First-principles data

MgSnZn4 in F-43m
functional: DFT (r2SCAN)
density of electronic states at ε_F: 0.32 per eV per atom